Calculated properties

HSE06 hybrid DFT predicts that O at an interstitial site near the interface between HfO2/SiO2 and strained Si0.5Ge0.5(001) (in-plane lattice parameter of Si) (0.8 Å into the amorphous SiO2 from interface 1, the upper (001) face of Si0.5Ge0.5, bound to 2 silicon atoms in charge 0 and 2 in charge -2) (remark: one site in one model; its rebonding leaves an atom further out short of a bond; this method missed its lab check) has an isotropic Ge-73 hyperfine coupling of the atom with the most spin (charge state -1) of -91.5 MHz. HSE06 hybrid DFT predicts that 2 added F at a regular Ge-Ge bond near the nitridated GeO2/Ge(001) interface (1.1 Å on the germanium side of interface no. 2) (remark: one site in one model; this method missed its lab check) has an isotropic Ge-73 hyperfine coupling of the atom with the most spin (charge state +1) of -55.5 MHz.